Computed values

Ag4 Bi1 Cd4 (I4/mmm, tetragonal) by PET-OMat-S (machine-learned potential) => volume 21.2 Å³ per atom
Bi1 Ni1 Rh1 Sb1 Sr1 (P4/nmm, tetragonal) by r²SCAN => lattice constant a 4.617 Å, lattice constant c 10.43 Å, density 8.666 g/cm³, mean distance to the nearest neighbour 2.753 Å
Br1 Cs1 I6 (R3̄m, rhombohedral) by r²SCAN => onset of strong absorption (10 per μm) 1.690 eV, reflectance at 589 nm 18.28 %, refractive index at 589 nm 2.309, refractive index at 193 nm 1.895, extinction coefficient at 193 nm 0.554
Ga2 O6 Sn1 Zn1 (R3, rhombohedral), +1% uniaxial strain parallel to [112̄0] by GGA-PBEsol => hole mass (harmonic mean over directions) 1.903 m_e, energy relative to the unstrained cell 0.690 meV/atom, uniaxial stress, positive in tension 2.255 GPa
Fe6 O1 (P3̄1m, trigonal) by r²SCAN => net moment 2.48 μB per atom
4Hc-TaSe₂, -0.5% (0001) biaxial strain by HSE06+D3(BJ) => calculated band gap 0.00 eV [observed: unstrained TaSe2 (2H, P63/mmc): band gap 0 eV (a metal, no gap)]
Mo2 Ru3 (P3m1, trigonal), +1.5% uniaxial strain parallel to [0001] by r²SCAN => density of states within about 0.2 eV of the Fermi level 0.897 states/eV per atom, energy relative to the unstrained cell 4.444 meV/atom, uniaxial stress, positive in tension 6.617 GPa
Ag2 Co1 Ga1 Sc4 (R3̄m, rhombohedral) by r2SCAN+rVV10 => volume 18.2 Å³ per atom